- Al$_{4}$InAs$_{4}$Sb (Cm, #8): HSE06 hybrid DFT volume 25.2 Å^3/atom
- PtK$_{2}$H$_{4}$ (P4$_{2}$/mnm, #136), (100) surface, 13.9-Å-thick slab: DFT (PBEsol) theoretical E$_{g}$^dir 3.059 eV